DFT results

Sn4TiS4Se6 [P3m1], +2.25% biaxial strain in the (0001) plane by r2SCAN+rVV10 => volume 24.9 Å³ per atom
delta-Al3Ni2 by r2SCAN meta-GGA => lowest optical phonon at the zone centre (negative if imaginary) 208.1 cm⁻¹